First-principles data

crystal; symmetry; case; functional; ΔE_f [eV]
Sc4SnO8; No. 12; neutral O vacancy defect (next to 1 Sc and 2 Sn), 26-atom supercell, elemental reference states; MACE-MPA-0+D3(BJ) (machine-learned potential); 5.06